| formula | space group | method | remark | magnetic moment [μB/atom] |
|---|---|---|---|---|
| Fe₃Pt₆ScZr₂ | C2/m | DFT (r2SCAN) | - | 0.57 |
| Ga₂Gd₃Ir₆Y | R3m | DFT (PBEsol) | - | 1.75 |
| NiO₄W | P2/c | PBEsol+SOC | not the ground state | 0.33 |
| Ag₂PdTi₃ | P4/mmm | hybrid DFT (HSE06) | - | 0.66 |